When Cr$_3$V$_3$B$_8$ (Pmm2, #25) is calculated with r2SCAN, the n(V 3d) per atom summed over filled states is 3.9, the occupied V 3d band center relative to the Fermi level is -3.15 eV, the n(Cr 3d) per atom summed over filled states is 5.1, the occupied Cr 3d band center relative to the Fermi level is -2.75 eV, the n(B 2p) per atom summed over filled states is 2.6 and the occupied B 2p band center relative to the Fermi level is -5.60 eV.
When Ga$_2$Zn$_2$Rh$_2$Mg (R$\bar{3}$m, #166) is calculated with r2SCAN, the n(Rh 4d) per atom summed over filled states is 8.7, the occupied Rh 4d band center relative to the Fermi level is -2.81 eV, the n(Zn 3d) per atom summed over filled states is 10, the occupied Zn 3d band center relative to the Fermi level is -7.58 eV, the n(Ga 4s) per atom summed over filled states is 1.3 and the occupied Ga 4s band center relative to the Fermi level is -7.25 eV.
We ran r2SCAN+rVV10 on BaSrBr4 (R-3m) and found that its n(Ba 5p) per atom summed over filled states is 6.0, its mean energy of the filled barium 5p states measured from the valence band edge is -11.27 eV, its n(Br 4p) per atom summed over filled states is 5.8 and its mean energy of the filled bromine 4p states measured from the valence band edge is -1.32 eV.
We ran r2SCAN on Ag4Au5Ga (P-1) and found that its n(Ag 4d) per atom summed over filled states is 9.9, its occupied Ag 4d band center relative to the Fermi level is -4.74 eV, its n(Au 5d) per atom summed over filled states is 9.7, its occupied Au 5d band center relative to the Fermi level is -4.51 eV, its n(Ga 4s) per atom summed over filled states is 1.5 and its occupied Ga 4s band center relative to the Fermi level is -6.41 eV.
We ran r2SCAN+rVV10 on C$_{12}$H$_8$O$_2$S (P2$_1$, #4) and found that its n(S 3p) per atom summed over filled states is 3.7 and its mean energy of the filled sulfur 3p states measured from the valence band edge is -2.93 eV.
We ran r2SCAN on RhLa$_2$Ge (Amm2, #38) and found that its n(La 5d) per atom summed over filled states is 2.1, its occupied La 5d band center relative to the Fermi level is -1.92 eV, its n(La 4f) per atom summed over filled states is 0.2, its occupied La 4f band center relative to the Fermi level is -1.47 eV, its n(Rh 4d) per atom summed over filled states is 8.3 and its occupied Rh 4d band center relative to the Fermi level is -2.31 eV.
We ran r2SCAN on Au$_2$CoLa$_6$N (P2$_1$/c, #14) and found that its n(Au 5d) per atom summed over filled states is 9.5, its occupied Au 5d band center relative to the Fermi level is -4.95 eV, its n(N 2p) per atom summed over filled states is 3.9 and its occupied N 2p band center relative to the Fermi level is -3.07 eV.
We ran r2SCAN+U+rVV10 on VTl$_6$Br$_8$ (Fm$\bar{3}$m, #225) and found that its n(Tl 6s) per atom summed over filled states is 1.9, its mean energy of the filled thallium 6s states measured from the valence band edge is -4.55 eV, its n(Tl 6p) per atom summed over filled states is 0.8, its n(V 3d) per atom summed over filled states is 3.6, its mean energy of the filled vanadium 3d states measured from the valence band edge is -0.94 eV and its n(Br 4p) per atom summed over filled states is 5.4.
When Sn$_4$Ga$_2$Sr$_3$ (C2/m, #12) is calculated with r2SCAN, the n(Sn 5p) per atom summed over filled states is 3.2 and the occupied Sn 5p band center relative to the Fermi level is -2.37 eV.
When Al$_7$NiLa$_2$ (I4$_1$md, #109) is calculated with r2SCAN, the n(Al 3p) per atom summed over filled states is 2.1 and the occupied Al 3p band center relative to the Fermi level is -3.14 eV.
When PaCr$_2$LiO$_8$ (I$\bar{4}$m2, #119) is calculated with r2SCAN, the n(Cr 3d) per atom summed over filled states is 3.9, the mean energy of the filled chromium 3d states measured from the valence band edge is -4.98 eV, the n(Pa 6d) per atom summed over filled states is 1.6, the mean energy of the filled protactinium 6d states measured from the valence band edge is -5.02 eV, the n(Pa 5f) per atom summed over filled states is 1.5 and the mean energy of the filled protactinium 5f states measured from the valence band edge is -3.59 eV.
We ran r2SCAN+rVV10 on Ag4ICl8 (C2/m) and found that its n(Ag 4d) per atom summed over filled states is 9.8, its occupied Ag 4d band center relative to the Fermi level is -2.69 eV, its n(I 5p) per atom summed over filled states is 4.0, its n(Cl 3p) per atom summed over filled states is 5.5 and its occupied Cl 3p band center relative to the Fermi level is -3.07 eV.
When IrPSeS$_3$ (C2/m, #12) is calculated with r2SCAN+rVV10, the n(Ir 5d) per atom summed over filled states is 7.6, the mean energy of the filled iridium 5d states measured from the valence band edge is -2.68 eV, the n(P 3p) per atom summed over filled states is 2.8, the n(Se 4p) per atom summed over filled states is 4.2, the mean energy of the filled selenium 4p states measured from the valence band edge is -3.56 eV and the n(S 3p) per atom summed over filled states is 4.4.
We ran r2SCAN+rVV10 on guanidinium tribromocadmate (CdCN$_3$H$_6$Br$_3$) (C2/c, #15) and found that its n(H 1s) per atom summed over filled states is 0.5, its mean energy of the filled hydrogen 1s states measured from the valence band edge is -7.63 eV, its n(Br 4p) per atom summed over filled states is 5.7 and its mean energy of the filled bromine 4p states measured from the valence band edge is -1.08 eV.
We ran r2SCAN on Ni$_3$Mn (Pmmm, #47) and found that its n(Mn 3d) per atom summed over filled states is 5.7, its occupied Mn 3d band center relative to the Fermi level is -2.50 eV, its n(Ni 3d) per atom summed over filled states is 8.8 and its occupied Ni 3d band center relative to the Fermi level is -2.11 eV.
We ran r2SCAN on AuRhV$_2$ (P4/mmm, #123) and found that its n(V 3d) per atom summed over filled states is 3.9, its occupied V 3d band center relative to the Fermi level is -1.61 eV, its n(Rh 4d) per atom summed over filled states is 8.3, its occupied Rh 4d band center relative to the Fermi level is -2.89 eV, its n(Au 5d) per atom summed over filled states is 9.5 and its occupied Au 5d band center relative to the Fermi level is -5.75 eV.
We ran r2SCAN on gadolinium digermanate (Gd$_2$Ge$_2$O$_7$) (C2/m, #12) and found that its n(Ge 4p) per atom summed over filled states is 1.0, its mean energy of the filled germanium 4p states measured from the valence band edge is -3.59 eV, its n(O 2p) per atom summed over filled states is 5.0 and its mean energy of the filled oxygen 2p states measured from the valence band edge is -1.80 eV.
We ran r2SCAN on InCuPd$_2$Sc$_4$ (R$\bar{3}$m, #166) and found that its n(In 5s) per atom summed over filled states is 1.3, its occupied In 5s band center relative to the Fermi level is -6.07 eV, its n(In 5p) per atom summed over filled states is 2.8 and its occupied In 5p band center relative to the Fermi level is -2.37 eV.
We ran r2SCAN+rVV10 on Rb4PoO (Cmcm) and found that its n(Rb 4p) per atom summed over filled states is 6.0, its mean energy of the filled rubidium 4p states measured from the valence band edge is -11.43 eV, its n(Po 6p) per atom summed over filled states is 5.3, its mean energy of the filled polonium 6p states measured from the valence band edge is -1.21 eV, its n(O 2p) per atom summed over filled states is 5.4 and its mean energy of the filled oxygen 2p states measured from the valence band edge is -0.34 eV.
We ran r2SCAN on In$_2$NbTi$_3$ (P$\bar{3}$m1, #164) and found that its n(Ti 3d) per atom summed over filled states is 2.8, its occupied Ti 3d band center relative to the Fermi level is -1.21 eV, its n(Nb 4d) per atom summed over filled states is 4.5, its occupied Nb 4d band center relative to the Fermi level is -1.24 eV, its n(In 5s) per atom summed over filled states is 1.1 and its occupied In 5s band center relative to the Fermi level is -6.13 eV.
When BaMgSiS4 (P21/m) is calculated with r2SCAN, the n(Ba 5p) per atom summed over filled states is 6.0, the mean energy of the filled barium 5p states measured from the valence band edge is -12.85 eV, the n(Si 3p) per atom summed over filled states is 2.3, the n(S 3p) per atom summed over filled states is 5.0 and the mean energy of the filled sulfur 3p states measured from the valence band edge is -2.55 eV.
When C$_{14}$H$_{15}$N$_5$S (P$\bar{1}$, #2) is calculated with r2SCAN+rVV10, the n(S 3p) per atom summed over filled states is 3.9 and the mean energy of the filled sulfur 3p states measured from the valence band edge is -4.01 eV.
When Ti4AgIn5 (P4/mmm) is calculated with r2SCAN, the n(In 5p) per atom summed over filled states is 2.4 and the occupied In 5p band center relative to the Fermi level is -3.25 eV.
We ran r2SCAN on Ir$_2$RhMg$_5$ (Pbam, #55) and found that its n(Rh 4d) per atom summed over filled states is 9.0, its occupied Rh 4d band center relative to the Fermi level is -2.17 eV, its n(Ir 5d) per atom summed over filled states is 8.7 and its occupied Ir 5d band center relative to the Fermi level is -2.30 eV.